First-principles data

Calculations on MnCoPt (space group #156) with DFT-LDA yield an electronic density of states near the Fermi level (within about 0.2 eV) of 1.516 states/eV per atom, a Fermi velocity averaged over the Fermi surface of 2.301 10⁵ m/s, a near-E_F spin polarization of -14.61 % and a largest atomic spin magnetic moment of 2.921 μB. With GGA-PBEsol, we obtain for Cd3Al2O6 (space group R3m) a mass density of 5.893 g/cm³, a ⟨d_NN⟩ of 2.021 angstrom, a unit cell dimension a of 3.226 angstrom, a unit-cell edge length c of 45.68 angstrom and a mean first-shell distance ⟨R⟩ for the Al site of 1.974 angstrom. With PET-OMat-S (machine-learned potential), we obtain for AgRu3 (space group Pm-3m) a speed of sound (longitudinal, polycrystalline) of 5.592 km/s, a polycrystalline shear wave velocity of 2.911 km/s and a θ_D from elastic constants of 396.6 K. With SevenNet-l3i5 (machine-learned potential), we obtain for Sr₂BiNbO₆ (space group #123) a volume per atom of 16 Å³ per atom. With GGA-PBEsol, we obtain for InBSb2 (space group P3m1) a formation energy per atom of 0.4 eV/atom. With GGA-PBE, we obtain for rutile MgF₂ (uniaxial [110] strain of +1.6%, laterally clamped) a total (electronic + ionic) dielectric constant of 6. Measurements on unstrained MgF2 (P42/mnm) find a static permittivity of 5.1 (hundreds of MHz to tens of GHz). With GGA-PBE, we obtain for HfZrTi₂N₂ (space group #4) ((010)-plane biaxial strain: -3.6%) a unit cell dimension a of 5.027 angstrom, a b of 5.383 angstrom, a unit-cell edge length c of 6.100 angstrom, a mass density of 7.917 g/cm³, a ⟨d_NN⟩ of 2.111 angstrom and a minimum first-shell coordination distance d_min of Hf of 2.197 angstrom. Calculations on YBCO (YBa2Cu3O7) (+1% uniaxial strain along [100]) with r²SCAN yield a uniaxial stress (tension positive) of 1.423 GPa.